Calculated properties

the reaction cyclo[CCHCHCHCHCH]* → cyclo[CCCHCHCHCH]* + H* on Si-terminated tetragonal WSi2(112)
functional: RPBE//rev-vdW-DF2
remark: not checked against measurements
surface reaction energy ΔE, each adsorbate in its own cell: 0.40 eV

Mo–H bond cleavage in adsorbed MoH, leaving Mo* and H*, on Mo5Si3(110) with Si termination
functional: r²SCAN+rVV10//rev-vdW-DF2
remark: this method puts whole depositions too far uphill
surface reaction energy ΔE, each adsorbate in its own cell: 0.06 eV